Simulation summary

DD-PBE0 gives interstitial Cl in amorphous In-Ga oxide (In:Ga = 3:1) (at a site where it rests at charge -1 as a chloride ion, with Cl bonded to In at 2.47 Å, In at 2.64 Å, Ga at 2.69 Å, Fermi level at the conduction band minimum, against ½Cl2) (remark: a learned potential made the glass; not checked against measurements; one site in one model) an energy required to form the defect in charge state -1 of 0.11 eV.

ωB97M(2)//PBE0-D3(BJ) predicts that the gas-phase reaction WBr5 → WBr4 + Br (remark: spin-orbit coupling is treated only roughly) has a bond dissociation enthalpy, ΔH_298 of 203.5 kJ/mol.

DFT-HSE06 gives substitutional N in diamond-cubic Ge (ground-state configuration in each charge state) a CTL (0/-1) referenced to the valence band edge, cell volume changed hydrostatically by -1.5% of 0.405 eV, a CTL (0/-1) referenced to the valence band edge, cell volume changed hydrostatically by +1.5% of 0.361 eV, a thermodynamic transition level 0/-1 above the valence band edge for -2% biaxial strain on (001), in the most stable defect orientation of 0.302 eV, a thermodynamic transition level 0/-1 above the valence band edge for +2% biaxial strain on (001), in the most stable defect orientation of 0.154 eV, an ε(0/-1) − E_VBM for the lowest-energy orientation under [110] uniaxial stress at -1% strain of 0.262 eV and an ε(0/-1) − E_VBM for the lowest-energy orientation under [110] uniaxial stress at +1% strain of 0.264 eV.

rev-vdW-DF2 gives the (CH₃)₃CN-covered Si-terminated (101̄1) surface of hexagonal MoSi₂ (simulation cell of 1.07 nm² in the surface plane) (remark: not checked against measurements; the surface itself rearranges; a forced packing, past saturation) a mean formation energy per adsorbate at 4.7 per nm², referenced to CH₄(g), NH₃(g) and H₂(g) of 2.87 eV.

DFT-PBEsol predicts that Fe on Co's site in B20 CoSi [P213] (remark: not checked against measurements) has a lowest eigenvalue of the elastic dipole tensor (positive for lattice expansion) of 0.1 eV, a second-largest principal component of the elastic dipole tensor (positive if the defect expands the lattice) of 1.0 eV and a maximum eigenvalue of the elastic dipole tensor Pij (positive = expansive) of 1.0 eV.

r2SCAN+rVV10 predicts that the reaction CH2* → CH* + H* (decomposition of an adsorbed fragment; the group's H moves to a surface Si atom that is bonded to its site) bridging neighbouring atoms of two dimers in one row (Si and Si) on otherwise uncovered silicon (001) surface with 2×1 periodicity (2.36 nm² slab cell) (remark: not checked against measurements; a state with two lone dangling bonds may have a lower, spin-polarized form) has a reaction energy (ΔE_rxn) of 0.85 eV.

harmonic transition-state theory on r2SCAN+rVV10//rev-vdW-DF2 predicts that the reaction Ru(C2H4)Cp(CO)2* → RuCp(CO)2* + C2H4* on Ru(0001) (remark: the same calculation in rev-vdW-DF2 missed its lab check on barriers; the barrier may be far too high, as the path may not begin at the reactant's lowest pose) has a log10 of the rate constant of the forward reaction in s⁻¹ at 200 °C of 0.3, a log10 of the rate constant of the forward reaction in s⁻¹ at 300 °C of 2.4, a log10 of the rate constant of the forward reaction in s⁻¹ at 400 °C of 3.9 and a log10 of the reverse rate constant in s⁻¹ at 300 °C, per site at unit coverages of 0.7.

LAK on r2SCAN geometries gives an O atom (neighbours Ga at 1.88 Å (which has 3 O), Ga at 1.92 Å (5 O), Ga at 1.93 Å (5 O); 2.9 Å from the defect) at an O vacancy (charge +1; the missing O was bonded to 3 Ga; nearest metals Ga at 1.8 Å, Ga at 1.9 Å, Ga at 2.2 Å, Ga at 3.4 Å and Ga at 3.5 Å) in a-Ga₂O₃ (remark: not checked against measurements; a learned potential made the glass; this form is never the stable one in HSE06) a ¹⁷O isotropic hyperfine coupling constant of -62.0 MHz, a smallest-magnitude principal value of the ¹⁷O hyperfine tensor of -48.3 MHz, an intermediate-magnitude principal value of the ¹⁷O hyperfine tensor of -48.6 MHz and a principal value of A(¹⁷O) with the largest magnitude of -89.2 MHz.

ωB97X-D3(BJ) gives the gas-phase ligand-exchange reaction SiBr₄ + AlH(CH₃)₂ → SiHBr₃ + Al(CH₃)₂Br a singlet TS entropy with respect to the isolated reactants (step 1 of 2, 298 K, 1 bar) of -170.8 J/(mol K) and a vibrational zero-point term in H(TS) − H(separated reactants) for elementary step 1 of 2 along the singlet route of 6.1 kJ/mol.

DFT-r2SCAN predicts that substitutional F at the O site in amorphous InGaZnO₄ quenched at 270 K/ps (fourfold oxygen site, bonds before substitution 1.88 and 1.91 Å to Ga, 2.09 Å to Zn and 2.28 Å to In, εF at the CBM, ½F₂ and ½O₂ as references) (remark: a learned potential made the glass; not checked against measurements; one site in one model; may include the glass's own relaxation; the ion has left its site, so it's more like an interstitial near a neutral vacancy; includes a lasting rearrangement of the glass) has an energy required to form the defect in charge state -1 of 0.82 eV.

r2SCAN+rVV10 + spin-orbit coupling gives Zn on Sn's site in free-standing monolayer 1T-SnS2 (remark: such values missed their lab check) a (0/2-) level relative to the valence band maximum of 1.55 eV, a (0/2-) level's depth below the conduction band minimum of 0.41 eV and a defect level ε(0/-2) with respect to the vacuum level of -5.56 eV.

DD-RSH-CAM predicts that Re on the Si site in 3C-SiC has a most positive stable charge of 2 e and a q_min (lowest stable charge state) of 0.00 e.

DFT-r2SCAN gives an O atom (bonded to 2 Ga and 1 Zn; 3.60 Å from the defect) at an O vacancy holding one H (charge -1; as H on metal; the missing O was bonded to 2 Ga and 1 Zn; nearest metals Ga at 1.4 Å, Zn at 1.5 Å, Ga at 2.1 Å, Zn at 3.1 Å and Ga at 3.3 Å) in amorphous ternary oxide containing gallium and zinc in a mole ratio of 2 to 1 (remark: not checked against measurements; a learned potential made the glass; metals trap two of the electrons, and in HSE06 such forms are almost never as stable as charge +1; without the cell's charged background, about 0.2 eV higher per unit of positive charge; with the core hole its sign may differ) an initial-state O 1s core-level binding energy shift relative to the O average in the defect-free film of 0.08 eV and an initial-state chemical shift of the O 1s XPS binding energy from the same atom's defect-free value of -0.03 eV.

PBEsol ΔSCF on r2SCAN+rVV10 geometries predicts that an F atom (bonded to Si of the surface) of reacted WF6 (split into F5W (on O) and F (on Si)) on dehydrated a-SiO₂ (strained, exposed Si sites, 1.4 free OH nm⁻²) (θ = 0.69 nm⁻²) (remark: its lab check passed, but had no case like this; one small patch, and a learned potential made the glass; the surface is metastable, as it has a lower form; other products may be lower) has a F 1s core ionization energy (relative to the vacuum level of the surface with no adsorbate, calibrated using one experimental peak) of 692.59 eV.

scalar-relativistic PBE0 predicts that the Rb–Tc pair (neutral atoms, isolated) (head-on impact, CM-frame energies, lowest electronic state obtained) (remark: not checked against measurements) has a r_min(E = 1000 eV) of 0.649 angstrom and a r_min(E = 3000 eV) of 0.4648 angstrom.

DFT-r2SCAN predicts that an O atom (bonded to 3 In and 1 Zn at 2.05 to 2.28 Å) in non-crystalline In–Ga–Zn oxide with [In]:[Ga]:[Zn] = 2:1:2 (quenched structure 1, no defects) (remark: such values missed their lab check; a learned potential made the glass) has an oxygen-17 quadrupolar coupling C_Q of 2.04 MHz and an asymmetry parameter η of the electric field gradient tensor of 0.38.